First-principles data

DFT-r2SCAN run on amorphous InGaZnO4, O atom (bonded to 1 In and 3 Zn; 2.68 Å from the defect) at an O vacancy (charge +2; the missing O was bonded to 1 In and 3 Zn; nearest metals Zn at 2.0 Å, In at 2.2 Å, Zn at 2.4 Å, Zn at 2.7 Å and Zn at 3.3 Å) (remark: not checked against measurements; a learned potential made the glass; includes a lasting rearrangement of the glass; without the cell's charged background, about 0.2 eV higher per unit of positive charge; with the core hole its sign may differ) finished: O 1s BE shift (initial state only) vs. mean O BE of the defect-free film = 0.07 eV, initial-state ΔBE(O 1s) vs. the same atom without the defect = 0.31 eV